ordered Mg₂.₅Zn₀.₅N₂ (space group #59) by r2SCAN → average phonon frequency of the Mg atoms 324 cm-1, average phonon frequency of the Zn atoms 177 cm-1, average phonon frequency of the N atoms 472 cm-1
Ga₃Ge₂O₁₄SbSr₃ (space group #150) by r2SCAN → frequency ω of the strongest infrared-active mode 639 cm-1, intensity of the strongest infrared line 1864 km/mol, total IR intensity 12987 km/mol, maximum polar-mode LO frequency ω_LO 831 cm-1
PSbSnZn (space group #9), at T = 300 K by r2SCAN+rVV10 → upper cut-off frequency enclosing 50% of the integrated spectral thermal conductivity κ(ω) 41 cm-1, upper cut-off frequency enclosing 90% of the integrated spectral thermal conductivity κ(ω) 80 cm-1
La₂O₈Ti₂Zn (space group #115) by r2SCAN → frequency ω of the strongest infrared-active mode 296 cm-1, intensity of the strongest infrared line 3531 km/mol, total IR intensity 16962 km/mol, maximum polar-mode LO frequency ω_LO 844 cm-1
ZrTiSnO6 (space group P42nm) by r2SCAN → maximum thickness-shear electromechanical coupling coefficient k² 0.1 %, maximum clamped-film piezoelectric constant e_31,f 0.48 C/m2, maximum piezoelectric energy-harvesting figure of merit (FOM) 0.77 GPa
Th3Sb4 (space group I-43d) by HSE06 with spin–orbit coupling → undoped Seebeck coefficient α at 300 K (scattering rate ∝ DOS) -118 μV K⁻¹, undoped Seebeck coefficient α at 600 K (scattering rate ∝ DOS) -97 μV K⁻¹, undoped Seebeck coefficient α at 900 K (scattering rate ∝ DOS) -78 μV K⁻¹
BiSe₃Si (space group #148) by r2SCAN and r2SCAN+rVV10 → maximum polar-mode LO frequency ω_LO 423 cm-1
PSnSr (space group #129) by r2SCAN → temperature coefficient of resistivity at 300 K 0.34 % per K, ρ(77 K) 10 uOhm cm, lowest 8 nm nanowire resistivity among the three axes at 300 K 59 uOhm cm, electronic mean free path λ at T = 300 K weighted by contribution to the current 5.8 nm, Drude lifetime τ_D at T = 300 K 6.2 fs, electronic thermal conductivity κ_e at 300 K estimated using the Wiedemann-Franz law 16 W m-1 K-1
CdCl2-type nickel dichloride (space group #166), at T = 300 K by r2SCAN+U+rVV10 → median free path of the heat carriers 21 nm, median heat-carrier speed 2.9 km s⁻¹, median phonon lifetime (heat-carrying modes) 6.1 ps
zircon-type terbium orthoarsenate by r2SCAN → frequency ω of the strongest infrared-active mode 791 cm-1, intensity of the strongest infrared line 1649 km/mol, total IR intensity 3935 km/mol, maximum polar-mode LO frequency ω_LO 935 cm-1
SrCa3Se4 (space group Cmmm) by r2SCAN+rVV10 → average on-site IFC (Sr) 95 N/m, average on-site IFC (Ca) 75 N/m, average on-site IFC (Se) 84 N/m
InSe₃Si (space group #162), at T = 300 K by r2SCAN+rVV10 → median free path of the heat carriers 53 nm, median heat-carrier speed 2.4 km s⁻¹, median phonon lifetime (heat-carrying modes) 20 ps
FeLa₂LiO₆ (space group #148) by r2SCAN+U → cell volume per atom 11.3 Å3/atom
La₂LiNbO₆ (space group #14), electrons in the conduction band by r2SCAN with spin–orbit coupling → S at carrier concentration 1e+18 cm⁻³ and T = 900 K -789 μV K⁻¹, S at carrier concentration 1e+19 cm⁻³ and T = 900 K -591 μV K⁻¹, S at carrier concentration 1e+20 cm⁻³ and T = 900 K -393 μV K⁻¹, S at carrier concentration 1e+21 cm⁻³ and T = 900 K -200 μV K⁻¹
Ba4Sn2O (space group P21/m), electrons by HSE06 with spin–orbit coupling → largest ratio of power factor to scattering time at 300 K 6.9 ×10¹⁰ W/(m K² s), largest ratio of power factor to scattering time at 600 K 14 ×10¹⁰ W/(m K² s), largest ratio of power factor to scattering time at 900 K 17 ×10¹⁰ W/(m K² s)
Li6AsS5I (space group Cc) by r2SCAN → Fröhlich coupling constant α for electrons 1.37, E_b (electron polaron) 54 meV, electron polaron effective mass 0.43 m0, dimensionless Fröhlich hole–phonon coupling constant 2.88, polaron binding energy E_p (holes) 116 meV, hole polaron effective mass 3.0 m0
thallium vanadium sulfide (Tl₃VS₄) (space group #217), hole transport by HSE06 with spin–orbit coupling → largest ratio of power factor to scattering time at 300 K 34 ×10¹⁰ W/(m K² s), largest ratio of power factor to scattering time at 600 K 51 ×10¹⁰ W/(m K² s), largest ratio of power factor to scattering time at 900 K 57 ×10¹⁰ W/(m K² s)
AlCuGeS₄ (space group #82), electrons in the conduction band by HSE06 with spin–orbit coupling → S at carrier concentration 1e+18 cm⁻³ and T = 600 K -600 μV K⁻¹, S at carrier concentration 1e+19 cm⁻³ and T = 600 K -404 μV K⁻¹, S at carrier concentration 1e+20 cm⁻³ and T = 600 K -226 μV K⁻¹, S at carrier concentration 1e+21 cm⁻³ and T = 600 K -106 μV K⁻¹
Cs₃I₄Re₃S₄ (space group #225), at T = 300 K by r2SCAN+rVV10 → median free path of the heat carriers 13 nm, median heat-carrier speed 1.0 km s⁻¹, median phonon lifetime (heat-carrying modes) 12 ps
AsLiSr (space group #62) by r2SCAN with spin–orbit coupling → relaxation-time-normalized electrical conductivity of the undoped crystal at 900 K 0.00078 ×10¹⁸ per Ω m s
O₉P₂Te₂ (space group #9) by r2SCAN → maximum thickness-shear electromechanical coupling coefficient k² 2.7 %, maximum clamped-film piezoelectric constant e_31,f 0.50 C/m2, maximum piezoelectric energy-harvesting figure of merit (FOM) 1.8 GPa
As₄Ba₂In₂Sr (space group #12), electrons in the conduction band by HSE06 with spin–orbit coupling → largest ratio of power factor to scattering time at 300 K 9.6 ×10¹⁰ W/(m K² s), largest ratio of power factor to scattering time at 600 K 25 ×10¹⁰ W/(m K² s), largest ratio of power factor to scattering time at 900 K 37 ×10¹⁰ W/(m K² s)
Al2AsP (space group I-42d), holes by HSE06 with spin–orbit coupling → S at carrier concentration 1e+18 cm⁻³ and T = 900 K 713 μV K⁻¹, S at carrier concentration 1e+19 cm⁻³ and T = 900 K 515 μV K⁻¹, S at carrier concentration 1e+20 cm⁻³ and T = 900 K 321 μV K⁻¹, S at carrier concentration 1e+21 cm⁻³ and T = 900 K 149 μV K⁻¹
ClO₃SmTi (space group #12), hole transport by HSE06 → S at carrier concentration 1e+18 cm⁻³ and T = 300 K 754 μV K⁻¹, S at carrier concentration 1e+19 cm⁻³ and T = 300 K 556 μV K⁻¹, S at carrier concentration 1e+20 cm⁻³ and T = 300 K 359 μV K⁻¹, S at carrier concentration 1e+21 cm⁻³ and T = 300 K 170 μV K⁻¹